* nickel monoaluminide (Pm-3m), [001] step on the (110) surface, unreconstructed, one layer high, from the vicinal (430) surface with terraces 14.2 Å wide, lowest-energy edge termination in PBEsol at midway chemical potentials, whose least coordinated atom is Al with 8 neighbours, with 0.5 more Al atoms per period than the crystal and its terraces would have: PBEsol reduction in step energy per period due to relaxation 68 meV, broken-bond count per step-edge repeat length (terrace contribution subtracted, neighbour cut-off 2.98 Å) 2, repeat distance along the step 2.86 Å, ledge height 2.02 Å
* ruthenium monoaluminide (Pm-3m), [1-10] step on the (110) surface, unreconstructed, one layer high, from the vicinal (5 5 -1) surface with terraces 14.9 Å wide, lowest-energy edge termination in PBEsol at midway chemical potentials, whose least coordinated atom is Al with 7 neighbours, with 0.5 more Al atoms per period than the crystal and its terraces would have: PBEsol reduction in step energy per period due to relaxation 90 meV, broken-bond count per step-edge repeat length (terrace contribution subtracted, neighbour cut-off 3.09 Å) 4, repeat distance along the step 4.21 Å, ledge height 2.11 Å
* copper (Fm-3m), A-type step on the (111) surface, unreconstructed, one layer high, from the vicinal (112) surface with terraces 5.8 Å wide: PBEsol reduction in step energy per period due to relaxation 40 meV, broken-bond count per step-edge repeat length (terrace contribution subtracted, neighbour cut-off 3.03 Å) 2, repeat distance along the step 2.52 Å, ledge height 2.06 Å
* NiSi2, A step (close-packed, with a square microfacet) on the (111) surface, fluorite structure, unreconstructed, terrace ending in a whole Si-Ni-Si layer, one layer high, from the vicinal (113) surface with terraces 5.5 Å wide, second lowest-energy edge termination in PBEsol at midway chemical potentials, whose least coordinated atom is Si with 5 neighbours, with 1 more Si atom per period than the crystal and its terraces would have: PBEsol reduction in step energy per period due to relaxation 83 meV, broken-bond count per step-edge repeat length (terrace contribution subtracted, neighbour cut-off 2.80 Å) 2.67, repeat distance along the step 3.81 Å, ledge height 3.11 Å